With PET-OMat-S (machine-learned potential), we obtain for Ir3PtCoNi (No. 6) (1 + 1 superlattice) a volume of 13.8 Å³/atom.
With OFR2, we obtain for Hf2NiCu3Al2 (No. 156) a density of states within about 0.4 eV of the Fermi level of 0.423 states/eV per atom.
Calculations on AgIn (No. 62) with hybrid DFT (HSE06) yield a computed band gap of 0.00 eV.
Calculations on Ti2HfTaC2N2 (No. 8) (1 + 1 superlattice) with HISS yield a computed band gap of 0.00 eV.
With SevenNet-l3i5 (machine-learned potential), we obtain for Co4Al4GaGe (No. 164) (1 + 1 superlattice) an elastic constant C44 of 68.55 GPa, a Poisson's ratio (Hill average) of 0.309, a longitudinal speed of sound in a polycrystal of 6.436 km/s, a transverse speed of sound in a polycrystal of 3.384 km/s and an elastic Debye temperature of 471.7 K.
With DFT-PBEsol, we obtain for Mo2IrCo (No. 139) an elastic constant C33 of 507.0 GPa, an elastic constant C44 of 199.8 GPa, a highest zone-centre vibration of the computed cell of 233.9 cm⁻¹, a Poisson's ratio (Hill average) of 0.286, a longitudinal speed of sound in a polycrystal of 6.173 km/s and a transverse speed of sound in a polycrystal of 3.379 km/s.
Calculations on NaAgCd2In2S6 (No. 6) (1 + 1 superlattice) with DFT (r2SCAN) yield a volume of 25.6 Å³/atom.
Calculations on CoNiInBi (No. 31) with DFT-PBEsol yield a formation energy of 0.06 eV/atom.
With HSE06+D3, we obtain for a freestanding sheet of LuOBr (two layers, turned 180°, Br over O) an electron affinity of 2.83 eV.
With hybrid DFT (HSE06), we obtain for Zn2InGaP2O2 (No. 6) (1 + 1 superlattice) (remark: doubtful) a computed band gap of 0.26 eV.
Calculations on CsRbH2Te2 (No. 6) (1 + 1 superlattice) with SevenNet-0 (machine-learned potential) yield a highest zone-centre vibration of the computed cell of 1816 cm⁻¹.
With DFT-PBEsol, we obtain for LiIr2Si (No. 225) a computed band gap of 0.00 eV.